DFT results

gas-phase ion-pair formation e⁻ + MoO2(NEtMe) → MoO(NEtMe)⁺ + O⁻ + e⁻ | PBE0-D3(BJ)//ωB97X-D3(BJ) (remark: not checked against measurements) | minimum energy thermochemically required for the reaction at 0 K: 12.16 eV
reaction MoO2Cl2(py)(g) + e⁻ → MoO2Cl(py)(g) + Cl⁻(g), py: pyridine | B2GP-PLYP-D3(BJ)//ωB97X-D3(BJ) (remark: not checked against measurements) | minimum energy thermochemically required for the reaction at 0 K: 0.02 eV
electron-impact polar dissociation of BaF gas to F⁻ + Ba⁺ | ωB97M-V//ωB97X-D3(BJ) (remark: not checked against measurements) | minimum energy thermochemically required for the reaction at 0 K: 7.78 eV
the gas-phase dissociative ionization e⁻ + SiMe3Et → SiMe2Et + CH3⁺ + 2 e⁻ | CCSD(T)//ωB97X-D3(BJ) (remark: not checked against measurements) | minimum energy thermochemically required for the reaction at 0 K: 13.74 eV
reaction Ti(SiH3)Cl3(g) + e⁻ → Ti(SiH3)Cl2⁻(g) + Cl(g) | B2GP-PLYP-D3(BJ)//ωB97X-D3(BJ) (remark: not checked against measurements) | minimum energy thermochemically required for the reaction at 0 K: 2.30 eV
the gas-phase dissociative electron attachment e⁻ + Mo(C6H6)(CO) → Mo(C6H6)⁻ + CO | r2SCAN-D4//ωB97X-D3(BJ) (remark: not checked against measurements) | minimum energy thermochemically required for the reaction at 0 K: 1.83 eV
reaction Ga(SiH3)(g) + e⁻ → Ga⁺(g) + SiH3⁻(g) + e⁻ | CCSD(T)//ωB97X-D3(BJ) (remark: not checked against measurements) | minimum energy thermochemically required for the reaction at 0 K: 6.84 eV
gas-phase dissociative electron attachment e⁻ + 1-C4F8 → CF3CFCFCF2 + F⁻, parent molecule: octafluoro-1-butene | B2GP-PLYP-D3(BJ)//ωB97X-D3(BJ) (remark: not checked against measurements) | minimum energy thermochemically required for the reaction at 0 K: 1.11 eV